Calculated properties

We ran r2SCAN+rVV10 on the Cr/o-Hf0.5Zr0.5O2/Cr stack in short circuit ((001)-oriented Pca2_1 film, (110)-oriented metal) (8 cation planes thick, ordered alloy, bcc Cr strained to fit the film, abrupt single-domain model, polarization counted from cubic fluorite, polarized from bottom to top, with one O moved from the film's outermost layer into the electrode at the bottom interface, one per 79 Å², neutral cell, planes counted from the interface that the polarization points away from) (remark: not checked against measurements; the electrode is strained by up to 5.4%) and found that its defect-induced band shift in cation layer 1 with respect to the Fermi level is 0.10 eV, its defect-induced band shift in cation layer 2 with respect to the Fermi level is -0.12 eV, its defect-induced band shift in cation layer 3 with respect to the Fermi level is -0.13 eV, its defect-induced band shift in cation layer 4 with respect to the Fermi level is -0.10 eV, its defect-induced band shift in cation layer 5 with respect to the Fermi level is -0.08 eV and its defect-induced band shift in cation layer 6 with respect to the Fermi level is -0.05 eV.